Calculated properties

FeAuNi (I4mm, No. 107)
functional: DFT (PBEsol)
N(E) within ~0.2 eV of EF: 0.981 states/eV per atom
mean Fermi velocity ⟨vF⟩: 2.913 10⁵ m/s
spin polarisation of the electronic states near the Fermi level: -66.68 %
largest local magnetic moment (spin contribution): 2.777 μB